formula, symmetry, system, method, remark, substitution energy E_sub [eV]
hexagonal WC, P-6m2, "P substituting for C, under +0.5% of biaxial strain in the (0001) plane, 1 in 18", GGA-PBE, -, 0.92
anhydrite (calcium sulphate), -, "indium on the calcium site (InCa), 1 out of 8", PET-OMat-S (machine-learned potential), -, 5.97
Cd2HgZn2S5, Cm, "Te substituting for S (site 2 of 5), 1 in 15", GGA-PBE, -, 0.45
ScCu2GaO4, No. 164, "cadmium on the gallium site (CdGa), 1 out of 4", RPBE, doubtful: it includes the strain energy of another functional's geometry, 2.13